| Compound | Case | Theory | Remark | Result |
|---|---|---|---|---|
| interstitial sulfur just below the silicon-terminated (111) surface of C54-phase TiSi₂ | axes a < b < c, 1.5 S atoms/nm², most stable site up to 2.15 Å deep | rev-vdW-DF2 | the clean surface is partly reconstructed; a host atom moved far off its site; metastable, as a structure with a displaced host atom lies lower | height of S above the clean surface's top atoms -2.57 Å; distance from S to the nearest Si 2.16 Å; distance from S to the nearest Ti 2.34 Å; Bader charge of S -1.43 e |
| single S-for-Cu substitution in the uppermost atomic plane of Cu(100) | off-site relaxation of S | rev-vdW-DF2 | - | height of S above the clean surface's top atoms 1.35 Å; displacement of S from the lattice site 2.34 Å; distance from S to the nearest Cu 2.21 Å; Bader charge of S -0.57 e; largest displacement of a host atom 0.15 Å |
| single sulfur solute atom on a substitutional site 2.4 Å below the (111) surface of aluminum | off-site relaxation of S | rev-vdW-DF2 | - | height of S above the clean surface's top atoms -1.73 Å; displacement of S from the lattice site 1.10 Å; distance from S to the nearest Al 2.38 Å; Bader charge of S -1.60 e; largest displacement of a host atom 0.61 Å |
| one sulfur atom incorporated on the silicon sublattice of CoSi at 4.4 Å below the Co/Si-terminated (100) face | - | rev-vdW-DF2 | - | height of S above the clean surface's top atoms -4.39 Å; displacement of S from the lattice site 0.06 Å; distance from S to the nearest Co 2.23 Å; Bader charge of S -0.58 e; largest displacement of a host atom 0.09 Å |
| S_Al in Al₃Sc(111) (Al/Sc-terminated, site depth 2.5 Å) | - | rev-vdW-DF2 | - | height of S above the clean surface's top atoms -2.55 Å; displacement of S from the lattice site 0.13 Å; distance from S to the nearest Sc 2.58 Å; distance from S to the nearest Al 2.88 Å; Bader charge of S -1.36 e; largest displacement of a host atom 0.36 Å |
| S in place of one Si atom in the top plane of the Si-terminated CoSi2(111) surface | - | rev-vdW-DF2 | - | height of S above the clean surface's top atoms 0.09 Å; displacement of S from the lattice site 0.09 Å; distance from S to the nearest Co 2.24 Å; Bader charge of S -0.52 e; largest displacement of a host atom 0.08 Å |
| S substituting for one Si atom at a depth of 4.4 Å in Si-terminated tetragonal WSi₂(112) | - | rev-vdW-DF2 | - | height of S above the clean surface's top atoms -4.42 Å; displacement of S from the lattice site 0.05 Å; distance from S to the nearest W 2.47 Å; distance from S to the nearest Si 2.66 Å; Bader charge of S -0.83 e; largest displacement of a host atom 0.15 Å |
| sulfur incorporated at one Al lattice site 2.3 Å beneath the Al-terminated (001) surface of CuAl₂ (θ) | off-site relaxation of S | rev-vdW-DF2 | metastable, as the impurity lies over 1 eV lower away from the site | height of S above the clean surface's top atoms -1.47 Å; displacement of S from the lattice site 0.91 Å; distance from S to the nearest Al 2.42 Å; distance from S to the nearest Cu 2.48 Å; Bader charge of S -1.36 e; largest displacement of a host atom 0.52 Å |
| substitutional sulfur impurity on a host site 0.7 Å below the stepped (211) face of rhodium | off-site relaxation of S | rev-vdW-DF2 | metastable, as a structure with a displaced host atom lies over 1 eV lower | height of S above the clean surface's top atoms 0.58 Å; displacement of S from the lattice site 1.54 Å; distance from S to the nearest Rh 2.20 Å; Bader charge of S -0.26 e; largest displacement of a host atom 0.43 Å |
| S adatom on Ir(111) | 1.7 × 10¹⁴ S atoms/cm², lowest-energy position | rev-vdW-DF2 | - | height of S above the clean surface's top atoms 1.71 Å; distance from S to the nearest Ir 2.31 Å; Bader charge of S -0.16 e |
| S_Al in NiAl(110) (Al/Ni-terminated, site depth 2.1 Å) | - | rev-vdW-DF2 | - | height of S above the clean surface's top atoms -1.70 Å; displacement of S from the lattice site 0.43 Å; distance from S to the nearest Ni 2.17 Å; Bader charge of S -0.68 e; largest displacement of a host atom 0.15 Å |